Calculated properties

HfZr3Se6Te2 (P3m1), Cl substituting for Se (site 2 of 6), 1 in 24 | r²SCAN+D3(BJ) | unit-cell parameter a 3.817 Å | unit-cell parameter c 25.38 Å | mean dopant–neighbour distance over the 3 closest atoms 2.682 Å | change in average atomic volume -0.378 %
CdO (Fm-3m, #225), Gd replacing Cd, 1 out of 16 | PBEsol | unit-cell parameter a 4.717 Å | mean dopant–neighbour distance over the 6 closest atoms 2.323 Å | change in average atomic volume 1.741 %
Mo6Ta (R-3, #148), Pb replacing Ta, 1 out of 5 | r²SCAN | unit-cell parameter a 11.86 Å | unit-cell parameter c 2.771 Å | mean dopant–neighbour distance over the 8 closest atoms 2.839 Å | change in average atomic volume 0.886 %
CuIn2LiS4 (I-4, #82) | r²SCAN | unit-cell parameter a 5.591 Å | unit-cell parameter c 11.22 Å
ordered W0.4Mo0.6S0.4Se1.6 (Cm, #8) | r²SCAN+D3(BJ) | unit-cell parameter a 13.07 Å | lattice constant b 3.276 Å | unit-cell parameter c 14.76 Å | crystallographic density D_x 7.473 g/cm³ | ⟨d_NN⟩ 2.475 Å | lattice parameter β (conventional cell) 108.0 degrees
BrH2I3Y2 (P3m1, #156) | r²SCAN+D3(BJ) | unit-cell parameter a 3.946 Å | unit-cell parameter c 15.12 Å
AlS (Fm-3m, #225) | r²SCAN | unit-cell parameter a 5.151 Å | crystallographic density D_x 2.869 g/cm³ | ⟨d_NN⟩ 2.576 Å | S–neighbour distance averaged over the 6 closest atoms 2.576 Å
La2AsSb, (110) film, about 9 Å thick ({100} on the underlying cubic axes) | PBEsol | unit-cell parameter a 6.290 Å | lattice constant b 6.293 Å | ⟨d_NN⟩ 3.067 Å | z_max − z_min of the atomic positions 6.525 Å
Co3Cu2 (Cm) | r²SCAN | unit-cell parameter a 9.311 Å | lattice constant b 2.469 Å | unit-cell parameter c 9.664 Å
NbSSeSnTe2 (Pm, #6) | r²SCAN+D3(BJ) | unit-cell parameter a 6.461 Å | lattice constant b 3.668 Å | unit-cell parameter c 6.941 Å | crystallographic density D_x 5.839 g/cm³ | ⟨d_NN⟩ 2.621 Å | average distance from S to the nearest atom 2.368 Å
CrKO2 (C2/m, #12), Pt replacing Cr, 1 out of 8 | r²SCAN | unit-cell parameter a 5.309 Å | lattice constant b 3.102 Å | unit-cell parameter c 6.199 Å | mean dopant–neighbour distance over the 6 closest atoms 2.168 Å | change in average atomic volume 1.968 %
ordered In0.6Al0.4P (Cm, #8) | r²SCAN | unit-cell parameter a 13.44 Å | lattice constant b 4.047 Å | unit-cell parameter c 9.921 Å
Ba2AuO4 (I4/mmm) | r²SCAN | unit-cell parameter a 4.199 Å | unit-cell parameter c 13.02 Å | crystallographic density D_x 7.753 g/cm³ | ⟨d_NN⟩ 2.220 Å | closest atom–atom distance 2.043 Å
TaWN (P4/nmm), Zr substituting for Ta, 1 in 8 | r²SCAN | unit-cell parameter a 3.096 Å | unit-cell parameter c 7.848 Å | mean dopant–neighbour distance over the 5 closest atoms 2.259 Å | change in average atomic volume 0.946 %
C15 LuRh2, Ru replacing Rh, 1 out of 16 | r²SCAN | unit-cell parameter a 7.416 Å | mean dopant–neighbour distance over the 6 closest atoms 2.601 Å | change in average atomic volume 0.049 %
Al4Cu5Ni (P3m1, #156), Si replacing Al (site 1 of 4), dopant: Si, 3.57% | PBEsol | unit-cell parameter a 2.655 Å | unit-cell parameter c 21.13 Å | mean dopant–neighbour distance over the 12 closest atoms 2.691 Å | change in average atomic volume -0.250 %
AgIn5S4Se4 (P-42m, #111), As replacing Se, 1 out of 8 | r²SCAN | unit-cell parameter a 5.709 Å | unit-cell parameter c 11.78 Å | mean dopant–neighbour distance over the 3 closest atoms 2.572 Å | change in average atomic volume -0.626 %
Ba3Ga5 (P63/mmc, #194), Sr replacing Ba (18-fold site), 1 out of 12 | r²SCAN | unit-cell parameter a 5.973 Å | unit-cell parameter c 14.18 Å | mean dopant–neighbour distance over the 18 closest atoms 3.844 Å | change in average atomic volume -0.518 %
MoSe4Ta (Cm, #8) | r²SCAN+D3(BJ) | unit-cell parameter a 13.01 Å | lattice constant b 3.379 Å | unit-cell parameter c 11.69 Å | crystallographic density D_x 7.749 g/cm³ | ⟨d_NN⟩ 2.544 Å | lattice parameter β (conventional cell) 98.77 degrees
CdHg4S2Se3 (I-4m2) | r²SCAN | unit-cell parameter a 4.305 Å | unit-cell parameter c 30.30 Å | crystallographic density D_x 7.189 g/cm³ | ⟨d_NN⟩ 2.622 Å | closest atom–atom distance 2.562 Å
monoclinic P2W, Ag replacing W, dopant: Ag, 16.7% | r²SCAN | unit-cell parameter a 8.618 Å | lattice constant b 3.244 Å | unit-cell parameter c 7.499 Å | mean dopant–neighbour distance over the 11 closest atoms 2.816 Å | change in average atomic volume 3.396 %
Sr2ZrTaO6 (P-1), V substituting for Ta, 1 in 4 | r²SCAN | unit-cell parameter a 5.731 Å | lattice constant b 5.730 Å | unit-cell parameter c 5.742 Å | mean dopant–neighbour distance over the 6 closest atoms 2.071 Å | change in average atomic volume -0.820 %
Ca2SnTe3 (Immm, #71), Bi replacing Sn, dopant: Bi, 20% | PBEsol | unit-cell parameter a 4.462 Å | unit-cell parameter c 13.40 Å | change in average atomic volume 0.372 %
CdGaSbTe (R3m, #160), Al replacing Ga, 1 out of 7 | r²SCAN | unit-cell parameter a 4.448 Å | unit-cell parameter c 22.33 Å | mean dopant–neighbour distance over the 4 closest atoms 2.692 Å | change in average atomic volume 0.090 %
GeSi5 (Pmm2, #25) | r²SCAN | unit-cell parameter a 3.871 Å | lattice constant b 11.63 Å | unit-cell parameter c 5.471 Å
BiLa6Se5 (C2/m, #12) | r²SCAN | unit-cell parameter a 7.592 Å | lattice constant b 13.16 Å | unit-cell parameter c 7.612 Å
δ-Pd2Al3 (P-3m1), W substituting for Al (6-fold site), 1 in 18 | r²SCAN | unit-cell parameter a 4.246 Å | unit-cell parameter c 5.140 Å | mean dopant–neighbour distance over the 6 closest atoms 2.614 Å | change in average atomic volume 1.036 %
As2GeNi5 (Immm, #71) | r²SCAN | unit-cell parameter a 3.601 Å | lattice constant b 4.994 Å | unit-cell parameter c 11.22 Å | crystallographic density D_x 8.488 g/cm³ | ⟨d_NN⟩ 2.351 Å | closest atom–atom distance 2.327 Å
delta-NW (P-6m2, #187), Sr replacing W, 1 out of 18 | r²SCAN | unit-cell parameter a 2.876 Å | unit-cell parameter c 2.952 Å | mean dopant–neighbour distance over the 6 closest atoms 2.397 Å | change in average atomic volume 3.819 %
TiPd9Al2 (P4/mmm), Pt substituting for Pd (site 3 of 4), 1 in 36 | r²SCAN | unit-cell parameter a 3.888 Å | unit-cell parameter c 11.59 Å | mean dopant–neighbour distance over the 12 closest atoms 2.744 Å | change in average atomic volume 0.040 %
A15 IrTi3, Zr replacing Ir, 1 out of 8 | r²SCAN | unit-cell parameter a 5.035 Å | mean dopant–neighbour distance over the 12 closest atoms 2.938 Å | change in average atomic volume 2.356 %
Ag6Cu (I4/mmm, #139), Au replacing Ag (site 1 of 3), 1 out of 30 | r²SCAN | unit-cell parameter a 2.897 Å | unit-cell parameter c 27.43 Å | mean dopant–neighbour distance over the 12 closest atoms 2.900 Å | change in average atomic volume 0.054 %